Simulation summary

With r2SCAN+rVV10, we obtain for amorphous Sb59As9S32 (remark: a learned potential made the glass) a density of 5.106 g/cm³, a Young's modulus of 27.1 GPa, a mean coordination of 2.75, a mean bond length of 2.675 Å and a formation energy of -0.0277 eV/atom.

With r2SCAN+rVV10, we obtain for amorphous silicon boron oxynitride (B/(Si+B) = 0.3, N/(N+O) = 0.19) (remark: a learned potential made the glass) a density of 2.154 g/cm³, a Young's modulus of 65.2 GPa, a mean coordination of the cations of 3.66, a mean bond length of 1.586 Å and a formation energy of -2.42 eV/atom.

With DFT (r2SCAN), we obtain for amorphous In$_{0.56}$Al$_{0.19}$Zn$_{0.19}$Ga$_{0.06}$O$_{1.41}$ (remark: a learned potential made the glass) a static dielectric constant of 13.4.

With r2SCAN+rVV10, we obtain for amorphous Ga10Te85S5 (remark: a learned potential made the glass) a density of 5.508 g/cm³, a Young's modulus of 20.6 GPa, a mean coordination of 2.49, a mean bond length of 2.744 Å and a formation energy of -0.0111 eV/atom.

Calculations on amorphous Te$_{0.52}$S$_{0.26}$Sn$_{0.12}$Sb$_{0.1}$ with r2SCAN with HSE06's shift (remark: a learned potential made the glass) yield a refractive index at 1550 nm of 4.609.

With r2SCAN+rVV10, we obtain for amorphous Sn55Al36Ge9 oxide (remark: a learned potential made the glass) a density of 5.449 g/cm³, a Young's modulus of 143 GPa, a mean coordination of the cations of 5.39, a mean bond length of 1.974 Å and a formation energy of -2.20 eV/atom.

Calculations on amorphous Ga$_{0.95}$Mg$_{0.05}$O$_{1.48}$ with r2SCAN with HSE06's shift (remark: a learned potential made the glass) yield a refractive index at 633 nm of 1.881.

Calculations on amorphous silicon-nitrogen-hydrogen (79 at.% Si, 11 at.% N and 10 at.% H, density 2.235 g/cm³) with r2SCAN+rVV10 (remark: a learned potential made the glass) yield a Young's modulus of 106 GPa, a mean coordination of 3.87, a mean bond length of 2.255 Å, a formation energy of 0.0688 eV/atom and a pressure of -1.0 GPa.

With r2SCAN with HSE06's shift, we obtain for amorphous Hf71Zr11Lu10Al8 oxide (remark: a learned potential made the glass) a calculated Tauc gap of 5.49 eV and a refractive index at 633 nm of 2.049.

With r2SCAN with HSE06's shift, we obtain for amorphous Sn$_{0.44}$Al$_{0.35}$In$_{0.21}$O$_{1.72}$ (remark: a learned potential made the glass) a refractive index at 633 nm of 1.928.

Calculations on amorphous Si66Mg20Ge14 oxide with DFT (r2SCAN) (remark: a learned potential made the glass) yield a static dielectric constant of 4.86.

With DFT (r2SCAN), we obtain for Fe$_{0.61}$Y$_{0.21}$Si$_{0.18}$ glass (remark: a learned potential made the glass) a density of 5.976 g/cm³, a mean coordination of 11.8, a mean bond length of 2.795 Å and a formation energy of -0.105 eV/atom.

Calculations on amorphous In$_{0.4}$Ga$_{0.38}$Zn$_{0.22}$O$_{x}$ with r2SCAN+rVV10 (remark: a learned potential made the glass) yield a density of 6.062 g/cm³, a Young's modulus of 110 GPa, a mean coordination of the cations of 4.95, a mean bond length of 2.033 Å and a formation energy of -1.83 eV/atom.

With r2SCAN+rVV10, we obtain for amorphous Si71La21B8 oxynitride with 67% N (remark: a learned potential made the glass) a density of 3.761 g/cm³, a Young's modulus of 141 GPa, a mean coordination of the cations of 4.52, a mean bond length of 1.980 Å and a formation energy of -1.81 eV/atom.

With r2SCAN with HSE06's shift, we obtain for amorphous Hf$_{0.45}$Ti$_{0.24}$Zr$_{0.23}$Al$_{0.08}$O$_{1.96}$ (remark: a learned potential made the glass) a calculated Tauc gap of 4.42 eV and a refractive index at 633 nm of 2.162.

Calculations on amorphous silicon aluminum lanthanum boron oxynitride (Al/(Si+Al+La+B) = 0.26, La/(Si+Al+La+B) = 0.14, B/(Si+Al+La+B) = 0.06, N/(N+O) = 0.45) with r2SCAN+rVV10 (remark: a learned potential made the glass) yield a density of 3.470 g/cm³, a Young's modulus of 132 GPa, a mean coordination of the cations of 4.39, a mean bond length of 1.910 Å and a formation energy of -2.23 eV/atom.

Calculations on amorphous Si$_{0.8}$Sr$_{0.12}$Ca$_{0.08}$O$_{1.8}$ with r2SCAN+rVV10 (remark: a learned potential made the glass) yield a density of 2.672 g/cm³, a Young's modulus of 67.1 GPa, a mean coordination of the cations of 4.47, a mean bond length of 1.885 Å and a formation energy of -3.04 eV/atom.

With DFT (r2SCAN), we obtain for amorphous In$_{0.37}$Sn$_{0.32}$Zn$_{0.31}$O$_{x}$ (remark: a learned potential made the glass) a static dielectric constant of 15.2.

With DFT (r2SCAN), we obtain for Ni$_{0.6}$Ti$_{0.33}$Al$_{0.07}$ glass (remark: a learned potential made the glass) a density of 6.956 g/cm³, a mean coordination of 12.3, a mean bond length of 2.619 Å and a formation energy of -0.349 eV/atom.

Calculations on amorphous Al$_{0.72}$Si$_{0.13}$Ti$_{0.08}$Hf$_{0.07}$O$_{1.64}$ with DFT (r2SCAN) (remark: a learned potential made the glass) yield a static dielectric constant of 9.46.

Calculations on amorphous La87Al13 oxide with r2SCAN+rVV10 (remark: a learned potential made the glass) yield a density of 5.985 g/cm³, a Young's modulus of 82.4 GPa, a mean coordination of the cations of 6.23, a mean bond length of 2.407 Å and a formation energy of -3.62 eV/atom.

Calculations on amorphous Si$_{0.55}$La$_{0.4}$B$_{0.05}$O$_{1.78}$ with r2SCAN+rVV10 (remark: a learned potential made the glass) yield a density of 4.232 g/cm³, a Young's modulus of 71.9 GPa, a mean coordination of the cations of 5.28, a mean bond length of 2.113 Å and a formation energy of -3.31 eV/atom.

With DFT (r2SCAN), we obtain for Co$_{0.81}$Nb$_{0.11}$P$_{0.08}$ glass (remark: a learned potential made the glass) a density of 8.621 g/cm³, a mean coordination of 12.4, a mean bond length of 2.555 Å and a formation energy of -0.0138 eV/atom.

With hybrid DFT (HSE06), we obtain for amorphous Si20Ge13S67 (remark: a learned potential made the glass) a calculated gap without tail states of 3.36 eV.

Calculations on amorphous silicon yttrium boron oxide (Y/(Si+Y+B) = 0.3, B/(Si+Y+B) = 0.13) with DFT (r2SCAN) (remark: a learned potential made the glass) yield a static dielectric constant of 8.14.

Calculations on amorphous Al$_{0.6}$Ti$_{0.4}$O$_{1.7}$ with r2SCAN+rVV10 (remark: a learned potential made the glass) yield a density of 3.542 g/cm³, a Young's modulus of 145 GPa, a mean coordination of the cations of 5.03, a mean bond length of 1.876 Å and a formation energy of -3.25 eV/atom.

Calculations on amorphous Ti$_{0.6}$La$_{0.4}$O$_{1.8}$ with r2SCAN+rVV10 (remark: a learned potential made the glass) yield a density of 4.995 g/cm³, a Young's modulus of 96.8 GPa, a mean coordination of the cations of 6.29, a mean bond length of 2.209 Å and a formation energy of -3.56 eV/atom.

Calculations on amorphous silicon-carbon-hydrogen (53 at.% Si, 40 at.% C and 7 at.% H, density 2.543 g/cm³) with r2SCAN with HSE06's shift (remark: a learned potential made the glass; this method failed a lab check: refractive index) yield a refractive index at 633 nm of 3.062.

With DFT (r2SCAN), we obtain for amorphous SiH (density 2.073 g/cm³) (remark: a learned potential made the glass) a static dielectric constant of 11.6.

With DFT (r2SCAN), we obtain for amorphous In$_{0.54}$Zr$_{0.26}$W$_{0.2}$O$_{1.93}$ (remark: a learned potential made the glass) a static dielectric constant of 18.3.

With r2SCAN with HSE06's shift, we obtain for amorphous Se$_{0.58}$Ge$_{0.32}$Ga$_{0.1}$ (remark: a learned potential made the glass; this method failed a lab check: Tauc gap, between like materials) a calculated Tauc gap of 1.30 eV.

Calculations on amorphous silicon barium lanthanum oxynitride (Ba/(Si+Ba+La) = 0.2, La/(Si+Ba+La) = 0.1, N/(N+O) = 0.16) with r2SCAN+rVV10 (remark: a learned potential made the glass) yield a density of 3.759 g/cm³, a Young's modulus of 78.3 GPa, a mean coordination of the cations of 5.01, a mean bond length of 2.133 Å and a formation energy of -2.84 eV/atom.